Compound & Symmetry & Case & Functional & Computed electronic band gap [eV] \\
\hline
ordered GaTe$_{0.5}$Se$_{0.5}$ & - & sheet & HSE06@PBE & 1.95 \\
In$_{2}$GaAl$_{3}$P$_{3}$As$_{3}$(0 1 0) surface & Cm & 6.1 Å thick & PBEsol+D3(BJ) & 0.53 \\